Computed values

transition-state theory on r2SCAN+rVV10 run on Si0.5Ge0.5(100)-(2×1), with one H on each dimer atom, reaction Si-H* + ZnEt2 → Si-ZnEt* + C2H6 (ligand exchange on a hydrogen-ended surface), 1.22 nm² cell (remark: not checked against measurements; one random arrangement of the alloy) finished: log k (base 10, s⁻¹) referenced to the adsorbed state, T = 100 °C = -4.4, log k (base 10, s⁻¹) referenced to the adsorbed state, T = 200 °C = -0.7, log k (base 10, s⁻¹) referenced to the adsorbed state, T = 300 °C = 1.7, log k (base 10, s⁻¹) referenced to the adsorbed state, T = 400 °C = 3.4
r2SCAN-D4/SMD//B3LYP-D4 with 12 explicit outer waters run on the aqueous equilibrium [Si(C3H3O4)(OH)3(H2O)] ⇌ [Si(C3H2O4)(OH)3]⁻ + H2O + H⁺, ligand, in any protonation state: malonate (remark: the same calculation in ωB97M-V/SMD missed its lab check; the method's mean absolute error on like measurements is 2.6 log units) finished: acid ionization constant (pK_a) at 25 °C = -1.2
B3LYP-D4/C-PCM run on seventh transition state in the aqueous cleavage of the Si-N bond of SiF2-NH in the ring SiF2NH(SiH2NH)2 (a cluster model of silicon nitride) by acid hydrolysis with H3O⁺, 3 further explicit waters, etchant at 1 mol/L, associative path; at this point: Si-N breaks finished: length of the Si–N bond to the leaving group = 2.776 Å, abs(ν_imag) = 82 1/cm
HSE run on non-crystalline Al2O3 layer over a non-crystalline InGaZn4O7 underlayer, Zn atom (bonded to 4 O at 1.96 to 2.09 Å; 6.6 Å into the amorphous InGaZn4O7 from the interface) in a stack (remark: one small model of the interface) finished: ground-state intrinsic atomic orbital (IAO) charge on the zinc atom = 1.46 e
ωB97M-V//ωB97X-D3(BJ) run on gas-phase dissociation WOCl4(SMe2)⁻ → WCl4(SMe2) + O⁻ (remark: not checked against measurements; far from the other functionals) finished: reaction energy for dissociation at 0 K = 7.53 eV
r²SCAN run on wurtzite GaN [P6_3mc], iridium replacing gallium, N↑ − N↓ equivalent to 1 μB at q = +1 and 2 μB at q = 0 (remark: such values missed their lab check) finished: reorganisation energy λ for q = +1, starting at the q = 0 equilibrium geometry = 0.58 eV, Huang-Rhys parameter for charge state +1, from the relaxed geometry of charge state 0 = 21, accepting-mode phonon energy ħΩ for charge state +1, along the +1/0 configuration coordinate = 22 meV, reorganisation energy λ for q = 0, starting at the q = +1 equilibrium geometry = 0.55 eV, Huang-Rhys parameter for charge state 0, from the relaxed geometry of charge state +1 = 20, accepting-mode phonon energy ħΩ for charge state 0, along the +1/0 configuration coordinate = 23 meV
GGA-PBEsol run on Σ5 (310)[001] symmetric tilt grain boundary in CsCl-type RhAl containing interstitial H, 1 solute atom per 0.84 nm² (remark: not checked against measurements) finished: Δ(2γ_int) per solute atom in the Rice-Wang model, solute at its most stable site on either fracture surface (negative = embrittling) = -0.65 eV
r²SCAN run on amorphous In2O3 (a-In2O3), O atom (neighbours In at 2.04 Å (which has 5 O), In at 2.07 Å (5 O), In at 2.16 Å (5 O); 2.89 Å from the defect) at an O vacancy (charge 0; the missing O was bonded to 4 In; nearest metals In at 1.6 Å, In at 2.1 Å, In at 2.1 Å and In at 2.7 Å) (remark: not checked against measurements; a learned potential made the glass; it may ionize in a larger cell; with the core hole its sign may differ) finished: O 1s BE shift (initial state only) vs. mean O BE of the defect-free film = 0.41 eV, initial-state oxygen 1s core-electron binding energy minus that of the same atom without the defect = 0.33 eV
rev-vdW-DF2 run on (CH3)3CN adsorbed on N-terminated ε-TaN(10-11) (remark: this method missed its lab check) finished: E_f [CH4(g)/NH3(g)/H2(g) reference] = 0.56 eV
B2GP-PLYP-D3(BJ)//ωB97X-D3(BJ) run on dissociative attachment of a free electron to SnH3(SiH3) (gas phase, products SnH2(SiH3)⁻ and H) (remark: not checked against measurements) finished: Eth (thermochemical, 0 K) = 0.96 eV
DD-r2SCAN run on m-HfO2, tellurium replacing oxygen, O site surrounded by 3 Hf atoms averaging 2.08 Å away, m_tot(q = +2) = 0 μB, m_tot(q = +1) = 1 μB (remark: it has rearranged away from the named sites; a lower electronic state was found; one charge is never the lowest (negative U); such barriers missed their lab check, and real ones can be far lower) finished: activation barrier for capture of an electron at charge +2, Marcus model = 0.25 eV
r2SCAN on HSE06 geometries run on corundum (Al2O3), oxygen divacancy, charge +1, spin 1/2, about Ci symmetry, nucleus: O with 4 Al at 1.83 to 2.01 Å, 3.57 Å from the atom with the most spin, mean of 2 alike (remark: in a test radical the isotropic part was over 25% off the all-electron value) finished: a_iso(¹⁷O) = -8.95 MHz, ¹⁷O dipolar hyperfine coupling T (A∥ = a_iso + 2T) = -1.87 MHz
r²SCAN run on a-InGaZnO (In:Ga:Zn = 2:2:1), Ga atom (bonded to 4 O; 2.34 Å from the defect) at interstitial H (charge -1; as a hydroxyl; nearest metals Ga at 2.3 Å, In at 2.7 Å, Ga at 2.9 Å, In at 2.9 Å and Ga at 2.9 Å) (remark: such values missed their lab check; a learned potential made the glass; metals trap two of the electrons, and in HSE06 such forms are almost never as stable as charge +1) finished: ⁷¹Ga QCC (C_Q) = 15.2 MHz, EFG tensor asymmetry = 0.88
scalar-relativistic Hartree-Fock run on isolated system of one neutral ruthenium atom and one neutral silver atom, spin-polarized (unrestricted), lowest state found (remark: unlike r2SCAN's) finished: net number of unpaired spins at a separation of 0.45 Å = 5, net number of unpaired spins at a separation of 0.5 Å = 5, net number of unpaired spins at a separation of 0.6 Å = 3, net number of unpaired spins at a separation of 1.6 Å = 5
r2SCAN+rVV10 run on Si(100)-(2×1) passivated with one F per dimer atom (two per dimer), etch step F2(g) → F (on a further Si) + F (on a further Si and a further Si), with the surface's Si-Si parted (the first reaction of F2 near the Si-Si back bond of (*Si)SiF3; once the site has reacted with 2 F2), in-plane supercell area: 1.18 nm2 (remark: the saddle may be that of another motion) finished: F···F separation in the transition state, a bond that is broken = 1.41 Å, lower limit of the imaginary vibrational frequency at the transition state = 59 1/cm
HSE06 on r2SCAN geometries run on a-InGaZnO (In:Ga:Zn = 10:1:1), O atom (bonded to 3 In; 3.90 Å from the defect) at an O vacancy holding one H (charge +1; as H on metal; the missing O was bonded to 3 In; nearest metals In at 2.0 Å, In at 2.3 Å, In at 2.4 Å, In at 3.1 Å and In at 3.6 Å) (remark: such values missed their lab check; a learned potential made the glass) finished: C_Q(¹⁷O) = 5.59 MHz
rev-vdW-DF2//r2SCAN+rVV10 run on RuAl(110) with 1.0 F per nm² on its terrace, etch step *AlF2 + *F → AlF3(g) (the Al is an adatom, and takes F from the terrace), in-plane supercell area: 1.00 nm2 (remark: not checked against measurements; its electronic state is in doubt; r2SCAN+rVV10's magnetism here may be an artefact) finished: overall reaction energy to the desorbed products = 1.17 eV, reaction energy excluding product desorption = -0.46 eV, desorption energy (E_des) of the gas-phase product = 1.63 eV, reaction energy to the adsorbed product in its lowest form found = -0.45 eV, product desorption energy from the most stable adsorption geometry found = 1.62 eV
GGA-PBEsol run on cubic zinc-blende AlN with 8.33% of the cations substituted by Ga, zero external stress, random alloy modelled by one Al44Ga4N48 SQS finished: cell length a = 4.387 Å
r2SCAN+rVV10 run on bare Ir(111), Mo atom (bonded to 2 O and 2 Cl, and to 2 Ir of the surface) of intact adsorbed MoO2Cl2, coverage 0.98 per nm² (remark: partly dissociated, with a bond stretched by over 18%; at best metastable, as a reacted form is lower) finished: height relative to the topmost heavy atom of the surface before adsorption = 2.3 Å
r²SCAN run on substitutional Zn on the Si site at the (112)[1-10] symmetric tilt grain boundary of C11b MoSi2, solute coverage 1.22 atoms/nm² finished: closest Zn-Si approach = 2.24 Å, closest Zn-Mo approach = 2.55 Å, Bader partial charge on the Zn solute = -0.08 e, increase in normal expansion over the pure, solute-free grain boundary = 0.00 Å
r²SCAN run on w-Al0.75Sc0.25N with 6.25% Zr and 2.08% compensating vacancies on the cation sublattice, (0001) thin film under -2% biaxial strain, one quasirandom Al32Sc12Zr3N48 supercell, monodomain state (remark: not checked against measurements) finished: piezoelectric constant e33 = 2.14 C/m², piezoelectric constant e31 = -0.71 C/m², piezoelectric constant e15 = -0.35 C/m², effective piezoelectric stress coefficient e31,f of a clamped film = -1.83 C/m²
HSE06 on r2SCAN geometries run on a-InGaZnO (In:Ga:Zn = 3:1:2), O atom (bonded to 2 In and 1 Zn at 2.05 to 2.20 Å), undefected host, quenched structure no. 2 (remark: such values missed their lab check; a learned potential made the glass) finished: C_Q(¹⁷O) = 3.44 MHz
LC-ωPBE-D3(BJ)/SMD//B3LYP-D4 with no outer waters run on aqueous conversion of [In(HO2)3(H2O)3] (octahedral, singlet, ligand bound by 3 O, protonated at O ×3) to [In(HO2)3(H2O)4] (pentagonal bipyramidal, singlet, ligand bound by 3 O, protonated at O ×3), balanced by liquid water; ligand, in any protonation state: peroxide (remark: not checked against measurements) finished: change in standard Gibbs free energy at 25 °C = 30.5 kJ mol⁻¹
rev-vdW-DF2 run on reaction EtCpH* → (EtCp)* + H* on Al/Co-terminated CoAl(110), EtCpH: 1-ethylcyclopentadiene (remark: this method missed its lab check) finished: activation energy (Ea) relative to the adsorbed reactant state = 0.60 eV, saddle-point energy with respect to the gaseous reactant = -1.40 eV
LAK on r2SCAN geometries run on amorphous Ga-Zn oxide (Ga:Zn = 2:1), Zn atom (neighbours O at 1.92, 1.96, 1.97 and 1.98 Å; nearest metal Ga at 2.87 Å; 4.61 Å from the defect) at an O vacancy (charge +1; the missing O was bonded to 3 Ga; nearest metals Ga at 1.6 Å, Ga at 1.9 Å, Ga at 2.1 Å, Zn at 3.2 Å and Ga at 3.2 Å) (remark: not checked against measurements; a learned potential made the glass; the isotropic part lacks core polarization; this form is never the stable one in HSE06) finished: contact hyperfine coupling to the Zn-67 nucleus = 9.2 MHz, smallest-magnitude principal value of the ⁶⁷Zn hyperfine tensor = 7.7 MHz, principal ⁶⁷Zn hyperfine coupling constant of intermediate magnitude = 8.3 MHz, principal ⁶⁷Zn hyperfine coupling constant of largest magnitude = 11.7 MHz
LAK + defect scattering theory run on Rh2Si [Pnma], Si vacancy (remark: not checked against measurements) finished: Tr(Δρ0)/(3c) (c → 0) = 31.0 μΩ cm per at.%
transition-state theory on optB88-vdW//r2SCAN+rVV10 (no better than guessing on published processes) run on bare Mo(110) versus β-Si3N4(0001) with 6.0 OH and 6.0 NH per nm², initial uptake of MoCl5 after the inhibitor aniline (100 Pa; a layer with a one-molecule gap in each cell wherever it stays), precursor pressure of 10 Pa (remark: r2SCAN+rVV10 missed its lab check on sticking probabilities; first steps on ideal surfaces, not a film's selectivity; the limits are for a further step that takes 1 s or no time; the slab has a lower form; this approach missed its lab check on selectivity; uptake on Mo(110) may be too high; uptake on hydroxylated Si3N4 may be too high) finished: lower limit of lg of the ratio of uptake rates, Mo(110) over hydroxylated Si3N4, at 250 °C = 0.0, upper limit of lg of the ratio of uptake rates, Mo(110) over hydroxylated Si3N4, at 250 °C = 4.1
GGA-PBEsol run on W_3 cluster adsorbed on Ag(111), best structure from the search, no reaction with the substrate (remark: the same calculation in r2SCAN+rVV10 missed its lab check; rests on an intact structure that is metastable against reacting with the surface) finished: Eb/n relative to isolated adatoms (positive = attractive) = 2.95 eV, adatom detachment energy (one atom, final state an isolated adatom) = 4.61 eV, energy per atom relative to the bulk metal = 3.45 eV, cluster binding energy per atom with respect to atoms in vacuum (> 0 if bound) = 5.70 eV
PBEsol (partly with r2SCAN force constants) + T-matrix and Boltzmann transport run on c-BN, carbon replacing boron, 1×10²⁰ cm⁻³ of defects in the +1 charge state, neglecting phonon-carrier scattering (remark: the same calculation in r2SCAN missed its lab check on dopants that give free carriers) finished: mean rate of pure mass-difference scattering of phonons by defects at 3 THz = 0.00021 ns⁻¹, mean rate of pure mass-difference scattering of phonons by defects at 4 THz = 0.00070 ns⁻¹, mean rate of pure mass-difference scattering of phonons by defects at 6 THz = 0.0038 ns⁻¹, mean rate of pure mass-difference scattering of phonons by defects at 8 THz = 0.014 ns⁻¹, mean rate of pure mass-difference scattering of phonons by defects at 12 THz = 0.098 ns⁻¹, mean rate of pure mass-difference scattering of phonons by defects at 16 THz = 0.48 ns⁻¹
r2SCAN+rVV10 run on hydroxylated m-ZrO2(-111) with 4.5 × 10¹⁴ bridging OH/cm², reaction O-H* + MoO2Cl2 → O-MoO2Cl* + HCl, 1.33 nm² periodic slab model (remark: this method missed its lab check on barriers; a higher saddle may lie on the way; the saddle covers only part of the step) finished: transition-state energy relative to the separated reactants = -2.17 eV
r²SCAN run on amorphous InGaZnO4 (a-InGaZnO4), O atom (bonded to 1 Ga and 3 Zn; 2.98 Å from the defect) at an O vacancy (charge 0; the missing O was bonded to 2 Ga and 1 Zn; nearest metals In at 2.1 Å, Zn at 2.1 Å, Ga at 2.2 Å, Ga at 2.9 Å and In at 3.2 Å) (remark: not checked against measurements; a learned potential made the glass; with the core hole its sign may differ) finished: O 1s BE shift (initial state only) vs. mean O BE of the defect-free film = 0.41 eV, initial-state oxygen 1s core-electron binding energy minus that of the same atom without the defect = 0.15 eV
harmonic transition-state theory on RPBE//rev-vdW-DF2 run on reaction Ru(acac)3* → Ru(CH3C(O)CHC(CH2)O)(acac)2* + H* on Ru(0001) precovered with 3.8 NH per nm², 1.59 nm² cell, acac: acetylacetonate (remark: any barrier to entering the layer is left out; may be too fast, as any rise to the separated fragments isn't counted) finished: log10 of the unblocked reaction probability per gas-surface encounter at 300 °C (no blocking by the layer) = -29.4